Relaxed structures from a DFT study of CH3C(O)CC(CH3)O adsorbed on Co/Si-terminated CoSi2(110)

They can include metastable forms and reference structures, such as a clean host or a free molecule. Learned potentials proposed many of the starting structures, and made any amorphous part.

A slab (C5Co30H6O2Si60), relaxed in rev-vdW-DF2 with the first 54 atoms held:
103
Lattice="11.3475 0 0 -3.7825 10.6985 0 0 0 25" pbc="T T F"
Co 0 0 6
Si 6.935 0.446 6
Si 9.456 1.337 6
Co 5.043 1.783 6
Si 0.63 2.229 6
Si 3.152 3.12 6
Co -1.261 3.566 6
Si 5.674 4.012 6
Si 8.195 4.904 6
Co 3.783 5.349 6
Si -0.63 5.795 6
Si 1.891 6.687 6
Co -2.522 7.132 6
Si 4.413 7.578 6
Si 6.935 8.47 6
Co 2.522 8.915 6
Si -1.891 9.361 6
Si 0.63 10.253 6
Si 1.261 0.446 7.891
Co 8.195 0.892 7.891
Si 3.783 1.337 7.891
Si 6.304 2.229 7.891
Co 1.891 2.675 7.891
Si 8.826 3.12 7.891
Si 0 4.012 7.891
Co 6.935 4.458 7.891
Si 2.522 4.904 7.891
Si 5.043 5.795 7.891
Co 0.63 6.241 7.891
Si 7.565 6.687 7.891
Si -1.261 7.578 7.891
Co 5.674 8.024 7.891
Si 1.261 8.47 7.891
Si 3.782 9.361 7.891
Co -0.63 9.807 7.891
Si 6.304 10.253 7.891
Co 0 0 9.783
Si 6.935 0.446 9.783
Si 9.456 1.337 9.783
Co 5.043 1.783 9.783
Si 0.63 2.229 9.783
Si 3.152 3.12 9.783
Co -1.261 3.566 9.783
Si 5.674 4.012 9.783
Si 8.195 4.904 9.783
Co 3.783 5.349 9.783
Si -0.63 5.795 9.783
Si 1.891 6.687 9.783
Co -2.522 7.132 9.783
Si 4.413 7.578 9.783
Si 6.935 8.47 9.783
Co 2.522 8.915 9.783
Si -1.891 9.361 9.783
Si 0.63 10.253 9.783
Co 8.162 0.896 11.591
Co 1.89 2.676 11.601
Co 6.942 4.439 11.608
Si 7.551 6.629 11.617
Si -1.203 7.551 11.621
Si 3.783 1.385 11.697
Si 6.276 2.235 11.706
Si 8.837 3.119 11.684
Si -0.007 3.985 11.697
Si 2.558 4.895 11.709
Si 5.052 5.776 11.685
Co 0.668 6.217 11.657
Si 1.243 8.465 11.664
Si 3.761 9.369 11.71
Si 6.264 10.275 11.661
Si 1.186 0.477 11.771
Co 5.678 8.03 11.761
Co -0.676 9.835 11.768
Co -2.479 7.062 13.4
Si 7.097 8.48 13.418
Si 8.227 4.845 13.542
Si -0.64 5.711 13.519
Co 2.437 8.948 13.52
Si -1.951 9.288 13.528
Si 0.706 10.376 13.478
Si 6.911 0.501 13.561
Si 9.186 1.382 13.564
Co 5.024 1.883 13.579
Si 0.748 2.306 13.578
Si 3.07 3.106 13.587
Co 10.104 3.466 13.585
Si 5.776 4.098 13.568
Co 3.82 5.329 13.567
Si 1.945 6.699 13.554
Si 4.391 7.592 13.598
Co 11.136 0.216 13.673
C 6.842 9.397 15.047
O 4.728 8.319 15.199
O -2.063 9.728 15.189
C -3.359 10.228 15.454
C 5.623 9.144 15.713
H 1.294 1.119 16.572
C 0.457 0.414 16.668
H 10.876 0.985 16.787
H 8.583 0.021 16.875
C 5.2 9.7 17.032
H 4.397 9.084 17.454
H -3.148 10.507 17.576
H 6.033 9.772 17.74

A slab (C5Co30H6O2Si60), relaxed in rev-vdW-DF2 with the first 54 atoms held:
103
Lattice="11.3475 0 0 -3.7825 10.6985 0 0 0 25" pbc="T T F"
Co 0 0 6
Si 6.935 0.446 6
Si 9.456 1.337 6
Co 5.043 1.783 6
Si 0.63 2.229 6
Si 3.152 3.12 6
Co -1.261 3.566 6
Si 5.674 4.012 6
Si 8.195 4.904 6
Co 3.783 5.349 6
Si -0.63 5.795 6
Si 1.891 6.687 6
Co -2.522 7.132 6
Si 4.413 7.578 6
Si 6.935 8.47 6
Co 2.522 8.915 6
Si -1.891 9.361 6
Si 0.63 10.253 6
Si 1.261 0.446 7.891
Co 8.195 0.892 7.891
Si 3.783 1.337 7.891
Si 6.304 2.229 7.891
Co 1.891 2.675 7.891
Si 8.826 3.12 7.891
Si 0 4.012 7.891
Co 6.935 4.458 7.891
Si 2.522 4.904 7.891
Si 5.043 5.795 7.891
Co 0.63 6.241 7.891
Si 7.565 6.687 7.891
Si -1.261 7.578 7.891
Co 5.674 8.024 7.891
Si 1.261 8.47 7.891
Si 3.782 9.361 7.891
Co -0.63 9.807 7.891
Si 6.304 10.253 7.891
Co 0 0 9.783
Si 6.935 0.446 9.783
Si 9.456 1.337 9.783
Co 5.043 1.783 9.783
Si 0.63 2.229 9.783
Si 3.152 3.12 9.783
Co -1.261 3.566 9.783
Si 5.674 4.012 9.783
Si 8.195 4.904 9.783
Co 3.783 5.349 9.783
Si -0.63 5.795 9.783
Si 1.891 6.687 9.783
Co -2.522 7.132 9.783
Si 4.413 7.578 9.783
Si 6.935 8.47 9.783
Co 2.522 8.915 9.783
Si -1.891 9.361 9.783
Si 0.63 10.253 9.783
Co 8.231 0.899 11.605
Co 6.966 4.443 11.623
Si 5.069 5.77 11.649
Si 7.51 6.684 11.643
Co 5.622 8.007 11.609
Co -0.618 9.824 11.584
Si 1.264 0.401 11.696
Si 3.817 1.313 11.691
Si 6.346 2.22 11.686
Co 1.869 2.643 11.742
Si 8.864 3.121 11.717
Si 0.006 4.024 11.716
Si 2.495 4.909 11.699
Co 0.603 6.269 11.746
Si -1.294 7.635 11.675
Si 1.261 8.496 11.714
Si 3.771 9.386 11.688
Si 6.28 10.219 11.654
Si 3.378 3.118 13.387
Co 3.888 5.329 13.478
Si -0.881 5.921 13.483
Co 8.589 7.366 13.487
Co 2.514 9.098 13.542
Co 7.55 10.405 13.498
Si 7.194 0.538 13.636
Si 9.512 1.276 13.591
Co 5.166 1.677 13.558
Si 0.538 2.012 13.561
Co -1.188 3.575 13.616
Si 5.786 3.955 13.595
Si 8.173 4.981 13.558
Si 1.961 6.724 13.58
Si 4.308 7.619 13.6
Si -1.739 9.423 13.588
Si 0.516 10.226 13.574
Si 6.548 8.358 13.729
C 0.053 4.271 14.981
O 1.262 2.24 15.11
O 1.322 6.41 15.109
C 0.015 5.776 15.177
C 1.004 3.494 15.59
H -0.834 7.391 16.34
C -0.727 6.297 16.395
H 2.912 3.655 16.541
H -1.727 5.844 16.454
C 1.849 3.835 16.773
H 1.725 4.878 17.076
H -0.179 6.044 17.317
H 1.588 3.171 17.613

A slab (C5Co30H6O2Si60), relaxed in rev-vdW-DF2 with the first 54 atoms held:
103
Lattice="11.3475 0 0 -3.7825 10.6985 0 0 0 25" pbc="T T F"
Co 0 0 6
Si 6.935 0.446 6
Si 9.456 1.337 6
Co 5.043 1.783 6
Si 0.63 2.229 6
Si 3.152 3.12 6
Co -1.261 3.566 6
Si 5.674 4.012 6
Si 8.195 4.904 6
Co 3.783 5.349 6
Si -0.63 5.795 6
Si 1.891 6.687 6
Co -2.522 7.132 6
Si 4.413 7.578 6
Si 6.935 8.47 6
Co 2.522 8.915 6
Si -1.891 9.361 6
Si 0.63 10.253 6
Si 1.261 0.446 7.891
Co 8.195 0.892 7.891
Si 3.783 1.337 7.891
Si 6.304 2.229 7.891
Co 1.891 2.675 7.891
Si 8.826 3.12 7.891
Si 0 4.012 7.891
Co 6.935 4.458 7.891
Si 2.522 4.904 7.891
Si 5.043 5.795 7.891
Co 0.63 6.241 7.891
Si 7.565 6.687 7.891
Si -1.261 7.578 7.891
Co 5.674 8.024 7.891
Si 1.261 8.47 7.891
Si 3.782 9.361 7.891
Co -0.63 9.807 7.891
Si 6.304 10.253 7.891
Co 0 0 9.783
Si 6.935 0.446 9.783
Si 9.456 1.337 9.783
Co 5.043 1.783 9.783
Si 0.63 2.229 9.783
Si 3.152 3.12 9.783
Co -1.261 3.566 9.783
Si 5.674 4.012 9.783
Si 8.195 4.904 9.783
Co 3.783 5.349 9.783
Si -0.63 5.795 9.783
Si 1.891 6.687 9.783
Co -2.522 7.132 9.783
Si 4.413 7.578 9.783
Si 6.935 8.47 9.783
Co 2.522 8.915 9.783
Si -1.891 9.361 9.783
Si 0.63 10.253 9.783
Co 1.87 2.68 11.595
Co 6.94 4.446 11.591
Si 7.548 6.633 11.615
Si -1.215 7.558 11.621
Si 1.215 8.481 11.648
Si 6.26 10.213 11.583
Co 8.243 0.888 11.71
Si 3.759 1.402 11.677
Si 6.291 2.233 11.692
Si 8.817 3.129 11.66
Si -0.025 4.011 11.69
Si 2.539 4.893 11.7
Si 5.041 5.761 11.687
Co 0.651 6.234 11.662
Co 5.657 8.007 11.746
Si 3.74 9.361 11.714
Si 1.128 0.478 11.778
Co -0.704 9.863 11.771
Co -2.497 7.111 13.422
Si 7.053 8.513 13.396
Si 6.774 0.499 13.547
Si 0.68 2.348 13.533
Si -0.676 5.715 13.527
Co 2.378 8.946 13.512
Si -1.941 9.288 13.531
Si 0.646 10.423 13.519
Co 10.741 0.456 13.604
Co 4.95 1.969 13.552
Si 2.944 3.087 13.649
Co 10.035 3.45 13.573
Si 5.836 4.141 13.584
Si 8.204 4.882 13.55
Co 3.814 5.263 13.569
Si 1.934 6.661 13.57
Si 4.338 7.561 13.558
Si 8.825 1.588 13.871
C 6.697 9.532 14.933
O -2.242 10.034 15.04
O 4.653 8.326 15.143
C -3.559 10.448 15.305
C 5.5 9.227 15.619
H 1.02 1.374 16.437
C 0.229 0.618 16.536
H 10.62 1.131 16.687
H 8.394 0.094 16.765
C 5.05 9.791 16.928
H 0.464 0.007 17.426
H 4.272 9.147 17.354
H 5.879 9.899 17.636

A slab (C5Co30H6O2Si60), relaxed in rev-vdW-DF2 with the first 54 atoms held:
103
Lattice="11.3475 0 0 -3.7825 10.6985 0 0 0 25" pbc="T T F"
Co 0 0 6
Si 6.935 0.446 6
Si 9.456 1.337 6
Co 5.043 1.783 6
Si 0.63 2.229 6
Si 3.152 3.12 6
Co -1.261 3.566 6
Si 5.674 4.012 6
Si 8.195 4.904 6
Co 3.783 5.349 6
Si -0.63 5.795 6
Si 1.891 6.687 6
Co -2.522 7.132 6
Si 4.413 7.578 6
Si 6.935 8.47 6
Co 2.522 8.915 6
Si -1.891 9.361 6
Si 0.63 10.253 6
Si 1.261 0.446 7.891
Co 8.195 0.892 7.891
Si 3.783 1.337 7.891
Si 6.304 2.229 7.891
Co 1.891 2.675 7.891
Si 8.826 3.12 7.891
Si 0 4.012 7.891
Co 6.935 4.458 7.891
Si 2.522 4.904 7.891
Si 5.043 5.795 7.891
Co 0.63 6.241 7.891
Si 7.565 6.687 7.891
Si -1.261 7.578 7.891
Co 5.674 8.024 7.891
Si 1.261 8.47 7.891
Si 3.782 9.361 7.891
Co -0.63 9.807 7.891
Si 6.304 10.253 7.891
Co 0 0 9.783
Si 6.935 0.446 9.783
Si 9.456 1.337 9.783
Co 5.043 1.783 9.783
Si 0.63 2.229 9.783
Si 3.152 3.12 9.783
Co -1.261 3.566 9.783
Si 5.674 4.012 9.783
Si 8.195 4.904 9.783
Co 3.783 5.349 9.783
Si -0.63 5.795 9.783
Si 1.891 6.687 9.783
Co -2.522 7.132 9.783
Si 4.413 7.578 9.783
Si 6.935 8.47 9.783
Co 2.522 8.915 9.783
Si -1.891 9.361 9.783
Si 0.63 10.253 9.783
Co 8.197 0.89 11.602
Co 1.924 2.67 11.591
Si 7.507 6.714 11.621
Si -1.247 7.636 11.617
Co -0.638 9.826 11.608
Si 1.25 0.448 11.684
Si 3.811 1.331 11.706
Si 6.303 2.181 11.697
Si 0.04 3.989 11.662
Si 2.543 4.896 11.71
Si 5.061 5.8 11.664
Co 5.636 8.048 11.657
Si 1.252 8.489 11.685
Si 3.746 9.37 11.709
Si 6.312 10.28 11.697
Si 8.9 3.089 11.772
Co 6.98 4.43 11.768
Co 0.625 6.234 11.762
Si -0.793 5.787 13.42
Co 8.783 7.204 13.4
Si 5.597 3.89 13.477
Si 8.255 4.978 13.528
Co 3.866 5.318 13.519
Si 6.943 8.554 13.52
Si -1.923 9.42 13.542
Co -0.018 0.1 13.586
Si 7.015 0.461 13.586
Si 9.338 1.261 13.578
Co 5.062 1.685 13.58
Si 0.898 2.185 13.562
Si 3.174 3.066 13.561
Si 1.913 6.674 13.599
Si 4.36 7.566 13.554
Co 2.484 8.935 13.568
Si 0.529 10.168 13.567
Co -1.051 3.351 13.674
C -0.538 4.869 15.049
O 8.367 4.54 15.189
O 1.576 5.946 15.2
C 9.662 4.04 15.456
C 0.683 5.117 15.713
H 8.789 2.457 16.581
C 9.627 3.16 16.674
H -0.794 2.588 16.796
H 1.484 3.521 16.861
C 1.113 4.55 17.025
H 1.936 5.147 17.435
H 9.45 3.77 17.579
H 0.289 4.497 17.746

A slab (C5Co30H6O2Si60), relaxed in rev-vdW-DF2 with the first 54 atoms held:
103
Lattice="11.3475 0 0 -3.7825 10.6985 0 0 0 25" pbc="T T F"
Co 0 0 6
Si 6.935 0.446 6
Si 9.456 1.337 6
Co 5.043 1.783 6
Si 0.63 2.229 6
Si 3.152 3.12 6
Co -1.261 3.566 6
Si 5.674 4.012 6
Si 8.195 4.904 6
Co 3.783 5.349 6
Si -0.63 5.795 6
Si 1.891 6.687 6
Co -2.522 7.132 6
Si 4.413 7.578 6
Si 6.935 8.47 6
Co 2.522 8.915 6
Si -1.891 9.361 6
Si 0.63 10.253 6
Si 1.261 0.446 7.891
Co 8.195 0.892 7.891
Si 3.783 1.337 7.891
Si 6.304 2.229 7.891
Co 1.891 2.675 7.891
Si 8.826 3.12 7.891
Si 0 4.012 7.891
Co 6.935 4.458 7.891
Si 2.522 4.904 7.891
Si 5.043 5.795 7.891
Co 0.63 6.241 7.891
Si 7.565 6.687 7.891
Si -1.261 7.578 7.891
Co 5.674 8.024 7.891
Si 1.261 8.47 7.891
Si 3.782 9.361 7.891
Co -0.63 9.807 7.891
Si 6.304 10.253 7.891
Co 0 0 9.783
Si 6.935 0.446 9.783
Si 9.456 1.337 9.783
Co 5.043 1.783 9.783
Si 0.63 2.229 9.783
Si 3.152 3.12 9.783
Co -1.261 3.566 9.783
Si 5.674 4.012 9.783
Si 8.195 4.904 9.783
Co 3.783 5.349 9.783
Si -0.63 5.795 9.783
Si 1.891 6.687 9.783
Co -2.522 7.132 9.783
Si 4.413 7.578 9.783
Si 6.935 8.47 9.783
Co 2.522 8.915 9.783
Si -1.891 9.361 9.783
Si 0.63 10.253 9.783
Si 1.292 0.44 11.641
Co 8.209 0.909 11.606
Co 6.892 4.435 11.601
Co 0.673 6.264 11.602
Co -0.644 9.789 11.606
Si 6.273 10.259 11.641
Si 3.799 1.297 11.702
Si 6.291 2.197 11.709
Si 8.805 3.147 11.667
Si 0.001 4.065 11.688
Si 2.528 4.906 11.685
Si 5.037 5.792 11.685
Si 7.564 6.634 11.688
Si -1.24 7.551 11.667
Si 1.274 8.502 11.709
Si 3.766 9.402 11.702
Co 1.875 2.668 11.799
Co 5.69 8.03 11.799
Co 0 0 13.425
Si 9.433 1.456 13.521
Si 3.316 3.102 13.482
Co 9.989 3.78 13.522
Co 3.783 5.349 13.538
Co -2.424 6.918 13.522
Si 4.249 7.597 13.482
Si -1.869 9.243 13.521
Si 7.127 0.512 13.604
Co 5.089 1.65 13.593
Si 0.44 2.272 13.583
Si 5.679 3.968 13.575
Si 7.944 4.84 13.629
Si -0.379 5.859 13.629
Si 1.886 6.731 13.575
Si 7.124 8.427 13.583
Co 2.475 9.048 13.593
Si 0.437 10.186 13.604
O 0.887 2.189 15.309
O 6.678 8.511 15.308
C 0 0.001 15.365
C 0.58 1.106 16.008
C 6.985 9.594 16.008
C 1.007 1.222 17.439
C 6.556 9.478 17.438
H 1.956 1.773 17.482
H 5.608 8.925 17.48
H 1.131 0.248 17.921
H 6.431 10.452 17.92
H 0.265 1.811 18.006
H 7.298 8.89 18.006
